Computed values

Q: What does r2SCAN give for Ba6PtAs2 (No. 2)?
A: The electronic density of states near the Fermi level (within about 0.4 eV) is 0.641 states/eV per atom.

Q: What does PET-OMat-S (machine-learned potential) give for Mg4Ag2InGaS8 (No. 38)?
A: The formation energy is -0.95 eV atom⁻¹.